- ZrSiO4 (space group I41/amd), Al on Si's site next to a vacancy of O, charge +2, spin 1/2, about C1 symmetry, nucleus: Zr with 8 O at 2.10 to 2.28 Å, 2.24 Å from the atom with the most spin: HSE06 (remark: the isotropic part is numerically unsure by about 3 MHz; the isotropic part lacks core polarization) ⁹¹Zr principal hyperfine coupling constant of smallest magnitude 8.66 MHz, zirconium-91 principal hyperfine coupling (intermediate in magnitude) 8.97 MHz, largest-magnitude principal value of the ⁹¹Zr hyperfine tensor 9.57 MHz
- polar orthorhombic HfO2 (space group Pca21), carbon on the oxygen site complexed with zirconium on the hafnium site, charge -1, spin 1/2, on the O site with 4 Hf at a mean 2.18 Å, about C1 symmetry, nucleus: Zr with 6 O at 2.05 to 2.29 Å and 1 C at 2.19 Å, part of the defect, 2.19 Å from the atom with the most spin: HSE06 (remark: this charge is never the stable one; the isotropic part is numerically unsure by about 3 MHz; the electron may be partly the host's own; the isotropic part lacks core polarization) ⁹¹Zr principal hyperfine coupling constant of smallest magnitude -30.6 MHz, zirconium-91 principal hyperfine coupling (intermediate in magnitude) -35.4 MHz, largest-magnitude principal value of the ⁹¹Zr hyperfine tensor -59.3 MHz
- monoclinic ZrO2, chlorine on the oxygen site complexed with gallium on the zirconium site, charge +1, spin 1/2, on the O site with 3 Zr at a mean 2.09 Å, about C1 symmetry, nucleus: Zr with 7 O at 2.05 to 2.30 Å, 2.05 Å from the atom with the most spin: HSE06 (remark: this charge is never the stable one; the isotropic part is numerically unsure by about 3 MHz; the isotropic part lacks core polarization) ⁹¹Zr principal hyperfine coupling constant of smallest magnitude 11.6 MHz, zirconium-91 principal hyperfine coupling (intermediate in magnitude) 13.2 MHz, largest-magnitude principal value of the ⁹¹Zr hyperfine tensor 13.9 MHz
- HfZrO4 (space group Pc), carbon on the oxygen site complexed with magnesium on the hafnium site, polar orthorhombic phase, Hf and Zr in alternate (001) planes, charge -1, spin 1/2, on the O site with 2 Hf and 1 Zr at a mean 2.11 Å, about C1 symmetry, nucleus: Zr with 7 O at 2.02 to 2.28 Å and 1 C at 2.54 Å, 2.54 Å from the atom with the most spin: HSE06 (remark: the isotropic part is numerically unsure by about 3 MHz; the isotropic part lacks core polarization) ⁹¹Zr principal hyperfine coupling constant of smallest magnitude 5.42 MHz, zirconium-91 principal hyperfine coupling (intermediate in magnitude) 8.85 MHz, largest-magnitude principal value of the ⁹¹Zr hyperfine tensor 10.5 MHz